When the gas-phase silylation reaction CrO2Cl2 + SiH2Cl2 → CrO2(SiHCl2)Cl + HCl is calculated with r2SCAN-D4 on a saddle from the learned potential OrbMol-v2 (remark: not checked against measurements; DFT didn't confirm this saddle), the singlet TS electronic energy with respect to the isolated reactants is 129.7 kJ mol⁻¹. We ran r2SCAN-D4 on a saddle from the learned potential OrbMol-v2 on the gas-phase protolysis MoHCp(CO)3 + HI → MoCpI(CO)3 + H2 (remark: not checked against measurements; DFT didn't confirm this saddle) and found that its singlet TS electronic energy with respect to the isolated reactants is 118.2 kJ mol⁻¹. We ran PBE0-D3(BJ) on a saddle from the learned potential OrbMol-v2 on the gas-phase formation of MoO(C2H5)F3 and Zn(C2H5)F from MoOF4 and Zn(C2H5)2 via ligand exchange (remark: not checked against measurements; DFT didn't confirm this saddle) and found that its singlet TS electronic energy with respect to the isolated reactants is 6.5 kJ mol⁻¹. When RhHCl2 + H2 → RhH2Cl + HCl (gas-phase protonolysis) is calculated with r2SCAN-D4 on a saddle from the learned potential OrbMol-v2 (remark: not checked against measurements; DFT didn't confirm this saddle), the E(TS) − E(separated reactants), triplet path is 64.5 kJ mol⁻¹.